crystal, symmetry, case, theory, remark, ΔE_sub [eV]
Ag2Sn, C2/m, "Si substituting for Sn, 1 in 12", r2SCAN+D3(BJ)-ATM, -, 0.8
Sc2In3AlN6, Pmm2, "P(N) defect (site 4 of 6), 1 out of 12", LDA, doubtful: it includes the strain energy of another functional's geometry, 3.2